{"formula": "PdCu3Ga3", "sg": "P63/m", "xc": "OFR2", "average DOS within approximately ±0.4 eV of the Fermi level [states/eV per atom]": 0.277}
{"formula": "NbCo2", "sg": "Fd-3m", "case": "Na substituting for Nb, 1 in 8", "xc": "MS-B86bl", "average DOS within approximately ±0.4 eV of the Fermi level [states/eV per atom]": 1.220, "DOS spin polarization near E_F [%]": -12.37, "maximum local spin moment [μB]": 0.882}
{"formula": "ZrTiF6", "sg": "R-3m", "xc": "DFT-PBEsol", "average DOS within approximately ±0.4 eV of the Fermi level [states/eV per atom]": 0.466, "maximum local spin moment [μB]": 1.151}
{"formula": "La6Pd12PtZn4", "sg": "Amm2", "case": "closely spaced impurity pair", "xc": "r²SCAN+rVV10", "average DOS within approximately ±0.4 eV of the Fermi level [states/eV per atom]": 0.381}
{"formula": "TiRu5Al4", "sg": "P4/mmm", "xc": "r²SCAN+SOC", "average DOS within approximately ±0.4 eV of the Fermi level [states/eV per atom]": 0.635}
{"formula": "PtCo3Si2", "sg": "Pmc21", "xc": "DFT-PBEsol", "average DOS within approximately ±0.4 eV of the Fermi level [states/eV per atom]": 0.804, "DOS spin polarization near E_F [%]": -17.67, "maximum local spin moment [μB]": 0.613}
{"formula": "VCo3", "sg": "Pm-3m", "case": "substitutional Cd on the Co site, 1 out of 24", "xc": "DFT-HSE06", "average DOS within approximately ±0.4 eV of the Fermi level [states/eV per atom]": 0.343}
{"formula": "Zr4IrPt", "sg": "P4/mcc", "xc": "vdW-DF-C09", "remark": "doubtful: the average over energy may be far from the value at the Fermi level itself, and can even change the other way", "average DOS within approximately ±0.4 eV of the Fermi level [states/eV per atom]": 1.182}
{"formula": "Y2Pd3AgAl4", "sg": "P-4m2", "case": "neutral Pd-site vacancy (4-fold site), supercell of 30 atoms", "xc": "MN15-L", "average DOS within approximately ±0.4 eV of the Fermi level [states/eV per atom]": 0.612}
{"formula": "W2V2S5Se3", "sg": "P3m1", "case": "neutral F interstitial, supercell of 36 atoms", "xc": "rVV10", "average DOS within approximately ±0.4 eV of the Fermi level [states/eV per atom]": 0.318, "DOS spin polarization near E_F [%]": -14.61, "M_tot per cell [μB]": 3.028, "maximum local spin moment [μB]": 0.819}
{"formula": "Y3NiAl3Ge2", "sg": "P31m", "case": "substitutional Si on the Ge site, 1 out of 6", "xc": "DFT-PBEsol", "average DOS within approximately ±0.4 eV of the Fermi level [states/eV per atom]": 0.443}
{"formula": "Sc4Ga3Si", "sg": "Pmm2", "xc": "r²SCAN+SOC", "average DOS within approximately ±0.4 eV of the Fermi level [states/eV per atom]": 0.663}
{"formula": "WPt8", "sg": "I4/mmm", "xc": "DFT-HSE06", "average DOS within approximately ±0.4 eV of the Fermi level [states/eV per atom]": 0.629}
{"formula": "Ca2Cu4GeAs3", "sg": "P-4m2", "case": "neutral As-site vacancy (5-fold site), supercell of 30 atoms", "xc": "DFT-HSE06", "average DOS within approximately ±0.4 eV of the Fermi level [states/eV per atom]": 0.236}
{"formula": "LaPdGa", "sg": "P-62m", "xc": "DFT-HSE06", "average DOS within approximately ±0.4 eV of the Fermi level [states/eV per atom]": 0.509}
{"formula": "V3PtS7Te", "sg": "R3m", "xc": "DFT-PBEsol", "average DOS within approximately ±0.4 eV of the Fermi level [states/eV per atom]": 0.613, "DOS spin polarization near E_F [%]": 4.61, "maximum local spin moment [μB]": 0.742}
{"formula": "NiAs-type titanium(II) selenide", "case": "substitutional Mg on the Ti site, 1 out of 18", "xc": "DFT-HSE06", "average DOS within approximately ±0.4 eV of the Fermi level [states/eV per atom]": 0.537}
{"formula": "gamma-Nb4N3", "sg": "I4/mmm", "case": "Re substituting for Nb (5-fold site), 1 in 20", "xc": "DFT-HSE06", "average DOS within approximately ±0.4 eV of the Fermi level [states/eV per atom]": 0.275}
{"formula": "Co2ZrSi2", "sg": "I4/mmm", "case": "substitutional In on the Co site, 10% In substitution", "xc": "DFT-HSE06", "average DOS within approximately ±0.4 eV of the Fermi level [states/eV per atom]": 0.346}
{"formula": "TaMo", "sg": "P4mm", "case": "neutral Mo-site vacancy (next to 9 Mo and 5 Ta), supercell of 24 atoms", "xc": "DFT-HSE06", "average DOS within approximately ±0.4 eV of the Fermi level [states/eV per atom]": 0.729}
{"formula": "Y6P3TeSe2", "sg": "P-1", "xc": "MS0", "average DOS within approximately ±0.4 eV of the Fermi level [states/eV per atom]": 0.314}
{"formula": "Sc8As3PSe4", "sg": "R-3m", "case": "B substituting for Se (site 1 of 2), 1 in 8", "xc": "r²SCAN+SOC", "average DOS within approximately ±0.4 eV of the Fermi level [states/eV per atom]": 0.308}
{"formula": "Cu3Au-type TaIr3", "case": "substitutional In on the Ir site, 1 out of 24", "xc": "optB88-vdW", "average DOS within approximately ±0.4 eV of the Fermi level [states/eV per atom]": 0.394}
{"formula": "Sr2Ni4Ga3Sn", "sg": "C222", "case": "substitutional Al on the Ga site (4-fold site), 1 out of 9", "xc": "HISS", "average DOS within approximately ±0.4 eV of the Fermi level [states/eV per atom]": 0.383}
{"formula": "NiAl7", "sg": "Fm-3m", "case": "substitutional Cu on the Ni site, 1 out of 4", "xc": "DFT-HSE06", "average DOS within approximately ±0.4 eV of the Fermi level [states/eV per atom]": 0.336}
{"formula": "Y6PtIn2", "sg": "P-62m", "case": "neutral O interstitial, supercell of 27 atoms", "xc": "DFT-HSE06", "average DOS within approximately ±0.4 eV of the Fermi level [states/eV per atom]": 0.840}
{"formula": "CrAg8", "sg": "I4/mmm", "case": "neutral Ag-site vacancy (next to 11 Ag and 1 Cr), supercell of 27 atoms", "xc": "DFT-PBEsol", "average DOS within approximately ±0.4 eV of the Fermi level [states/eV per atom]": 0.328, "M_tot per cell [μB]": 13.31, "maximum local spin moment [μB]": 3.914}
{"formula": "hexagonal close-packed nickel", "case": "substitutional Au dopant, 1 out of 36", "xc": "r²SCAN-L", "average DOS within approximately ±0.4 eV of the Fermi level [states/eV per atom]": 1.536, "DOS spin polarization near E_F [%]": -74.53, "maximum local spin moment [μB]": 0.683}
{"formula": "PtTe", "sg": "R-3m", "case": "substitutional Mg on the Pt site, 12.5% Mg substitution", "xc": "TASK", "average DOS within approximately ±0.4 eV of the Fermi level [states/eV per atom]": 0.451}
{"formula": "actinium (Ac)", "sg": "Fm-3m", "xc": "LDA (VWN)", "average DOS within approximately ±0.4 eV of the Fermi level [states/eV per atom]": 1.679}
{"formula": "Mg2Ni3In", "sg": "P63/mmc", "case": "neutral Mg-on-In antisite, 36-atom cell", "xc": "OFR2", "average DOS within approximately ±0.4 eV of the Fermi level [states/eV per atom]": 0.694}
{"formula": "Co2AlSi2", "sg": "P-3m1", "xc": "rev-vdW-DF2", "average DOS within approximately ±0.4 eV of the Fermi level [states/eV per atom]": 0.336}